DFT results

formula, case, functional, remark, result
OSG network (SiCOH) of composition Si30C10O55H30 with a third as many CH3 groups as silicon atoms, "reaction Si-O + HBr → Si-Br + H-O of one molecule with one Si-O bond, pre-reaction complex at one representative 1.63 Å Si–O bond, attacked Si coordinated by 3 O and 1 C, leaving O by 2 Si, Si–O–Si angle 144°", r2SCAN+rVV10, the glass is a bond-switching model, d(Si–O) between the attacked and leaving atoms 1.63 Å; d(Si–Br) between the attacked atom and the Br from the molecule 3.64 Å; separation between the incoming molecule's Br and the transferred H 1.43 Å; distance between the leaving O and the transferred H 3.39 Å
amorphous Si4O5N2, "reaction Si-O + H2 → Si-H + H-O of one molecule with one Si-O bond, at one 1.69 Å bond picked for a low transition state, with the attacked Si bonded to 3 N and 1 O, and the leaving O to 2 Si at an angle of 94° to the bond, with the molecule beside it, before it reacts", r2SCAN+rVV10, a learned potential made the glass, d(Si–O) between the attacked and leaving atoms 1.69 Å; Si–H distance (attacked atom to the molecule's attacking atom) 3.26 Å; distance of the transferred hydrogen from the incoming molecule's attacking hydrogen 0.75 Å; distance between the leaving O and the transferred H 3.70 Å